Calculated properties

Q: What does DFT-r2SCAN give for Co₁₃Ti₃ (P-6m2, hexagonal) (at 16 GPa) (remark: doubtful)?
A: The volume is 10.6 A^3/atom.